First-principles data

Q: What does LAK on r2SCAN geometries give for a Ga atom (bonded to 4 O; to 5 O without the defect; 2.29 Å from the defect) at an O vacancy (charge +2; the missing O was bonded to 1 In, 1 Ga and 1 Zn; nearest metals In at 2.1 Å, Ga at 2.3 Å, Zn at 2.4 Å, In at 3.0 Å and In at 3.4 Å) in amorphous InGaZnO4 (remark: such values missed their lab check; a learned potential made the glass)?
A: The ⁷¹Ga quadrupole coupling constant (C_Q) is 26.7 MHz.